Computed values

a-SiO2 (4.1 OH/nm²), band of the O-H stretch of hydrogen-bonded OH bonded to Si (one mode per cell) at the reacting site after the step O-H* + (O)2MoCl3* → (O)3MoCl2* + HCl (earlier: MoCl5 binds at O-H and loses Cl as HCl, then the grafted group loses Cl as HCl to another O-H), computational cell 1.5 nm² in area; r²SCAN+rVV10 (remark: such values missed their lab check in r2SCAN+rVV10; one small patch, and a learned potential made the glass; the product may have lower forms; rough for a hydrogen-bonded group); Morse estimate of the anharmonic vibrational wave number 3448 1/cm